Calculated properties

* a regular Si-N bond near the interface of Si3N4 on the polar faces of Al0.25Ga0.75N, 1.1 Å into the amorphous Si3N4 from interface 2, the N face, (000-1), of Al0.25Ga0.75N against Si3N4, total charge 0, reaction: among the atoms of Si-N + a free H atom, a step that forms N-H: HISS (remark: one path at one site in one model; a more direct path may be much lower; an end point may not be fully relaxed; more than one step, with one saddle converged; not checked against measurements) ETS vs. neutral site + free H atom -0.11 eV